Simulation summary

Calculations on InGaSb2 (Cm) (Cm order) with AM05 (remark: doubtful: it includes the strain energy of another functional's geometry) yield a ΔE vs. P1 order of 6.005 meV atom⁻¹. With DFT (r2SCAN), we obtain for ScInSiGeO7 (C2, No. 5) (C2 order with 100% unlike pairs) a ΔE vs. P1 order of 0.747 meV atom⁻¹.